Simulation summary

α-Al2O3 in R-3c, C on Al's site next to Cl on O's site
functional: HSE06 hybrid DFT
remark: C_Al–Cl_O can rearrange into a lower defect
E_bind (positive = bound) for Fermi level in the middle of the gap: 0.83 eV
E_bind (positive = bound) for neutral defects: 4.89 eV